First-principles data

At the r2SCAN on r2SCAN+rVV10 geometries level, a C atom (in C4O4W; bonded to O and W, and to 2 W of the surface) of the adsorbed product of the step W(CO)5* → W(CO)4* + CO* (earlier: W(CO)6 dissociates at its bond to CO) on adsorbate-free W(110) (adsorbed at an areal density of 0.88/nm²) (remark: the product may have lower forms) shows a ground-state QTAIM charge of C of -0.41 e, a net Bader charge of the core-ionized carbon atom, core-hole charge included of -0.81 e and an increase in the adsorbate's Bader electron population with the core hole (an overestimate of the charge transfer) of 1.04. According to r2SCAN on r2SCAN+rVV10 geometries, a C atom (in CH3; bonded to 3 H, and to Si of the surface) of reacted SiMe3(NMe2) (split into C4H12NSi (on C and Si) and CH3 (on Si)) on bare 4H-SiC(112̄0) (adsorbed at an areal density of 0.93/nm²) (remark: other products may be lower) has a ground-state QTAIM charge of C of -0.66 e, a net Bader charge of the core-ionized carbon atom, core-hole charge included of -1.43 e and an increase in the adsorbate's Bader electron population with the core hole (an overestimate of the charge transfer) of 0.24. According to r2SCAN on r2SCAN+rVV10 geometries, a C atom (bonded to 2 O and C, and to Ta of the surface) of intact adsorbed acetic acid on adsorbate-free Ta(110) (adsorbed at an areal density of 0.81/nm²) (remark: at best metastable, as a reacted form is lower) has a ground-state QTAIM charge of C of 0.49 e, a net Bader charge of the core-ionized carbon atom, core-hole charge included of -0.22 e and an increase in the adsorbate's Bader electron population with the core hole (an overestimate of the charge transfer) of 0.69. According to r2SCAN on r2SCAN+rVV10 geometries, a C atom (bonded to 3 H and C; one of 8 alike) of intact adsorbed Hf(OiPr)4 on OH-terminated m-HfO₂(1̄11) (terminal OH: 2.3 nm⁻², bridging OH: 2.3 nm⁻²) (adsorbed at an areal density of 0.57/nm²) has a ground-state QTAIM charge of C of 0.03 e, a net Bader charge of the core-ionized carbon atom, core-hole charge included of -1.12 e, an increase in the adsorbate's Bader electron population with the core hole (an overestimate of the charge transfer) of 0.12 and a highest minus lowest initial-state C 1s core-level shift (CLS) among like atoms of 0.32 eV. According to r2SCAN on r2SCAN+rVV10 geometries, a C atom (in CH3; bonded to 3 H, and to Si of the surface) of reacted AlMe2Cl (split into CH3AlCl (on Si) and CH3 (on Si)) on bare 2×2 adatom–rest-atom reconstructed (111) face of Si (adsorbed at an areal density of 0.65/nm²) (remark: the real surface's full reconstruction is left out; other products may be lower) has a ground-state QTAIM charge of C of -0.72 e, a net Bader charge of the core-ionized carbon atom, core-hole charge included of -1.40 e and an increase in the adsorbate's Bader electron population with the core hole (an overestimate of the charge transfer) of 0.28.